Simulation summary

K4SbP2 (Cmcm)
functional: PBE
enthalpy of formation: -0.36 eV per atom